Q: What does HSE06-D3(BJ)//r²SCAN+rVV10 give for the reaction CH3* → CH3(g) (desorption of a radical) at a surface C atom at a step's edge on otherwise H-covered 4H-SiC(0001) with bilayer steps (a neighbouring C bears H, 2.62 nm² cell) (remark: not checked against measurements)?
A: The calculated desorption energy is 3.53 eV.

Q: What does rev-vdW-DF2//r²SCAN+rVV10 give for the reaction CH3* → CH3(g) (desorption of a radical) at a surface As atom on otherwise clean GaAs(001)-c(4×4)β (a neighbouring As bears nothing, the dimer is the middle one of its block, 1.28 nm² cell) (remark: not checked against measurements)?
A: The calculated desorption energy is 1.34 eV.